DFT results

Task: estimate the PBEsol+DMFT result for ordered W0.5Mo0.5S1.75Se0.25 [P3m1] (ε_biax = -1.5% in the (0001) plane).
Answer: computed band gap E_g 0.87 eV

Task: estimate the rev-vdW-DF2 result for A15 IrV3 [Pm-3n].
Answer: computed band gap E_g 0.00 eV
Experiment gives IrV3 (Pm-3n) a band gap of 0 eV (A15, a metal, no gap).

Q: What does HSE12 give for GaCdSbS [R3m]?
A: The computed band gap E_g is 1.19 eV.

Q: What does SCAN+rVV10 give for Mg2PtPd intermetallic [I4/mmm]?
A: The computed band gap E_g is 0.00 eV.